{"compound": "Hf-Ti-Mo-Ag compound HfTiMoAg", "space_group": "No. 99", "method": "r²SCAN", "density [g/cm³]": 10.07, "mean distance to the nearest neighbour [Å]": 2.782, "lattice constant a [Å]": 3.287, "lattice constant c [Å]": 6.563, "mean distance from the Ag site to its 14 nearest neighbours [Å]": 3.086}
{"compound": "Ba-Cu compound BaCu₂", "space_group": "No. 227", "method": "r²SCAN", "density [g/cm³]": 6.953, "mean distance to the nearest neighbour [Å]": 2.978, "lattice constant a [Å]": 7.964, "mean distance from the Cu site to its 6 nearest neighbours [Å]": 2.816}
{"compound": "ZnTl2SiSe4", "space_group": "I-42m", "method": "HSE", "density [g/cm³]": 6.375, "mean distance to the nearest neighbour [Å]": 2.551, "lattice constant a [Å]": 8.142, "lattice constant c [Å]": 6.428, "mean distance from the Zn site to its 4 nearest neighbours [Å]": 2.511}
{"compound": "Au-Cd compound AuCd₄", "space_group": "No. 139", "method": "r²SCAN", "density [g/cm³]": 10.39, "mean distance to the nearest neighbour [Å]": 2.873, "lattice constant a [Å]": 3.753, "lattice constant c [Å]": 14.68, "mean distance from the Cd site to its 12 nearest neighbours [Å]": 3.142}
{"compound": "Ba-La-Mn compound BaLa₂Mn", "space_group": "No. 160", "method": "GGA-PBEsol", "density [g/cm³]": 5.661, "mean distance to the nearest neighbour [Å]": 3.092, "lattice constant a [Å]": 4.049, "lattice constant c [Å]": 29.13, "mean distance from the Mn site to its 6 nearest neighbours [Å]": 2.792}
{"compound": "chalcopyrite SnZnN₂", "method": "r²SCAN", "density [g/cm³]": 6.533, "mean distance to the nearest neighbour [Å]": 2.057, "lattice constant a [Å]": 4.746, "lattice constant c [Å]": 9.575, "mean distance from the Zn site to its 4 nearest neighbours [Å]": 2.052}
{"compound": "hawleyite (CdS)", "system": "(110) biaxial strain, ε = -0.5%", "method": "r²SCAN", "density [g/cm³]": 4.735, "mean distance to the nearest neighbour [Å]": 2.543, "shortest distance from Cd to its first shell of neighbours [Å]": 2.543, "longest distance from Cd to its first shell of neighbours [Å]": 2.544, "strain normal to the (110) plane [%]": 0.520, "measured": "unstrained CdS (sphalerite, F-43m): density = 4.826 g/cm³"}
{"compound": "Ir-Ga compound Ir₃Ga", "space_group": "No. 140", "method": "r²SCAN", "density [g/cm³]": 18.78, "mean distance to the nearest neighbour [Å]": 2.547, "lattice constant a [Å]": 5.259, "lattice constant c [Å]": 8.267, "mean distance from the Ga site to its 8 nearest neighbours [Å]": 2.574}
{"compound": "Ba2Ca2ZnCdS6", "space_group": "Amm2", "method": "r²SCAN", "density [g/cm³]": 3.953, "mean distance to the nearest neighbour [Å]": 2.613, "lattice constant a [Å]": 10.63, "lattice constant b [Å]": 4.147, "lattice constant c [Å]": 13.81, "mean distance from Zn to its 4 nearest neighbours [Å]": 2.391}
{"compound": "zinc gallium oxide Zn₂Ga₂O₅", "space_group": "No. 160", "method": "r²SCAN", "density [g/cm³]": 5.936, "mean distance to the nearest neighbour [Å]": 1.944, "lattice constant a [Å]": 3.176, "lattice constant c [Å]": 33.64, "mean distance from the Zn site to its 4 nearest neighbours [Å]": 1.960}
{"compound": "magnesium hafnium carbide MgHf₂C", "space_group": "No. 166", "method": "r²SCAN", "density [g/cm³]": 9.053, "mean distance to the nearest neighbour [Å]": 2.507, "lattice constant a [Å]": 3.274, "lattice constant c [Å]": 23.31, "mean distance from the Hf site to its 3 nearest neighbours [Å]": 2.258}
{"compound": "Ta-Nb-W-Cu compound Ta₂NbWCu₂", "space_group": "No. 65", "method": "r²SCAN", "density [g/cm³]": 13.55, "mean distance to the nearest neighbour [Å]": 2.718, "lattice constant a [Å]": 4.404, "lattice constant b [Å]": 13.10, "lattice constant c [Å]": 3.252, "mean distance from the Cu site to its 14 nearest neighbours [Å]": 2.910}
{"compound": "Ca-Fe-Zn-Al compound CaFe₃ZnAl", "space_group": "No. 10", "method": "r²SCAN", "density [g/cm³]": 5.120, "mean distance to the nearest neighbour [Å]": 2.581, "lattice constant a [Å]": 5.194, "lattice constant b [Å]": 4.033, "lattice constant c [Å]": 5.236, "β of the conventional cell [°]": 117.5}
{"compound": "Sn₄Sr₄As₃P", "space_group": "No. 8", "method": "GGA-PBEsol", "density [g/cm³]": 5.372, "mean distance to the nearest neighbour [Å]": 2.879, "lattice constant a [Å]": 8.512, "lattice constant b [Å]": 8.296, "lattice constant c [Å]": 9.699, "β of the conventional cell [°]": 102.7}
{"compound": "AgLuSeTe", "space_group": "No. 166", "method": "r²SCAN", "density [g/cm³]": 7.707, "mean distance to the nearest neighbour [Å]": 2.791, "lattice constant a [Å]": 4.522, "lattice constant c [Å]": 35.73, "mean distance from the Lu site to its 7 nearest neighbours [Å]": 2.999}
{"compound": "Sr₃Ba₃S₂Se₄", "space_group": "No. 8", "method": "HSE", "density [g/cm³]": 4.489, "mean distance to the nearest neighbour [Å]": 3.156, "lattice constant a [Å]": 23.45, "lattice constant b [Å]": 4.510, "lattice constant c [Å]": 7.827, "β of the conventional cell [°]": 109.5}
{"compound": "CuIn4AlTe8", "space_group": "P-42m", "method": "r²SCAN", "density [g/cm³]": 5.412, "mean distance to the nearest neighbour [Å]": 2.667, "lattice constant a [Å]": 6.265, "lattice constant c [Å]": 12.28, "mean distance from the Cu site to its 4 nearest neighbours [Å]": 2.596}
{"compound": "Ta-Ir-Cu compound TaIrCu", "space_group": "No. 44", "method": "r²SCAN", "density [g/cm³]": 16.63, "mean distance to the nearest neighbour [Å]": 2.697, "lattice constant a [Å]": 2.857, "lattice constant b [Å]": 3.734, "lattice constant c [Å]": 8.175, "mean distance from the Cu site to its 12 nearest neighbours [Å]": 2.741}
{"compound": "La-Cu-Sn compound LaCuSn", "space_group": "No. 216", "method": "r²SCAN", "density [g/cm³]": 7.000, "mean distance to the nearest neighbour [Å]": 2.914, "lattice constant a [Å]": 6.729, "mean distance from the Cu site to its 8 nearest neighbours [Å]": 2.914}
{"compound": "MgPb₃SeTe₃", "space_group": "No. 38", "method": "HSE", "density [g/cm³]": 7.168, "mean distance to the nearest neighbour [Å]": 2.936, "lattice constant a [Å]": 4.467, "lattice constant b [Å]": 12.43, "lattice constant c [Å]": 9.242, "mean distance from the Mg site to its 4 nearest neighbours [Å]": 2.815}
{"compound": "SiP", "space_group": "No. 194", "method": "r2SCAN+D3(BJ)", "density [g/cm³]": 3.270, "mean distance to the nearest neighbour [Å]": 2.469, "lattice constant a [Å]": 3.410, "lattice constant c [Å]": 5.956, "shortest distance from Si to another atom [Å]": 2.469, "measured": "SiP (Cmc21): density = 2.4 g/cm³ (powder)"}
{"compound": "zirconium sulfide ZrS₂", "space_group": "No. 166", "method": "r2SCAN+D3(BJ)", "density [g/cm³]": 3.695, "mean distance to the nearest neighbour [Å]": 2.563, "lattice constant a [Å]": 3.675, "lattice constant c [Å]": 17.90, "mean distance from the Zr site to its 6 nearest neighbours [Å]": 2.563, "measured": "ZrS2 (C6 (CdI2 type), P-3m1): density = 3.87 g/cm³ (298 K)"}
{"compound": "TiAl2Si2", "space_group": "P-3m1", "method": "r²SCAN", "density [g/cm³]": 3.109, "mean distance to the nearest neighbour [Å]": 2.491, "lattice constant a [Å]": 4.077, "lattice constant c [Å]": 5.862, "mean distance from the Ti site to its 6 nearest neighbours [Å]": 2.716}
{"compound": "MoW2Rh5", "space_group": "Amm2", "method": "r²SCAN", "density [g/cm³]": 14.20, "mean distance to the nearest neighbour [Å]": 2.695, "lattice constant a [Å]": 4.380, "lattice constant b [Å]": 5.462, "lattice constant c [Å]": 9.566, "mean distance from Mo to its 12 nearest neighbours [Å]": 2.730}
{"compound": "TiTa₄C₂N₃", "space_group": "No. 156", "method": "r²SCAN", "density [g/cm³]": 12.78, "mean distance to the nearest neighbour [Å]": 2.212, "lattice constant a [Å]": 2.976, "lattice constant c [Å]": 14.19, "mean distance from the Ti site to its 6 nearest neighbours [Å]": 2.218}
{"compound": "Rb-Ba-Bi compound RbBaBi", "space_group": "No. 194", "method": "HSE", "density [g/cm³]": 5.607, "mean distance to the nearest neighbour [Å]": 3.666, "lattice constant a [Å]": 6.213, "lattice constant c [Å]": 7.651, "mean distance from the Bi site to its 11 nearest neighbours [Å]": 3.891}
{"compound": "Cd₇S₂Se₂Te₃", "space_group": "No. 12", "method": "r²SCAN", "density [g/cm³]": 6.746, "mean distance to the nearest neighbour [Å]": 2.796, "lattice constant a [Å]": 17.99, "lattice constant b [Å]": 4.059, "lattice constant c [Å]": 10.13, "β of the conventional cell [°]": 112.2}
{"compound": "LaY3C8", "space_group": "Immm", "method": "r²SCAN", "density [g/cm³]": 4.701, "mean distance to the nearest neighbour [Å]": 1.694, "lattice constant a [Å]": 5.318, "lattice constant b [Å]": 6.288, "lattice constant c [Å]": 10.60, "mean distance from Y to its 10 nearest neighbours [Å]": 2.674}
{"compound": "sodium magnesium iodide Na₂MgI₄", "space_group": "No. 139", "method": "r²SCAN", "density [g/cm³]": 3.542, "mean distance to the nearest neighbour [Å]": 2.920, "lattice constant a [Å]": 5.825, "lattice constant c [Å]": 15.97, "mean distance from the Na site to its 9 nearest neighbours [Å]": 3.794}
{"compound": "cobalt aluminum silicide Co₂Al₃Si", "space_group": "No. 224", "method": "r²SCAN", "density [g/cm³]": 4.462, "mean distance to the nearest neighbour [Å]": 2.394, "lattice constant a [Å]": 5.528, "mean distance from Si to its 4 nearest neighbours [Å]": 2.394, "mean distance from Al to its 4 nearest neighbours [Å]": 2.394}
{"compound": "hafnium tungsten molybdenum sulfide HfWMo₂S₈", "space_group": "No. 5", "method": "r2SCAN+rVV10", "density [g/cm³]": 5.893, "mean distance to the nearest neighbour [Å]": 2.420, "lattice constant a [Å]": 6.574, "lattice constant b [Å]": 11.32, "lattice constant c [Å]": 6.358, "β of the conventional cell [°]": 105.1}
{"compound": "barium calcium sulfide BaCa₂S₃", "space_group": "No. 164", "method": "r²SCAN", "density [g/cm³]": 3.306, "mean distance to the nearest neighbour [Å]": 2.937, "lattice constant a [Å]": 4.192, "lattice constant c [Å]": 10.36, "mean distance from the Ca site to its 6 nearest neighbours [Å]": 2.900}